compound & space group & method & effective mass of electrons [m₀] \\
\hline
bromine pentafluoride & Cmc21 & rev-vdW-DF2 & 1.70 \\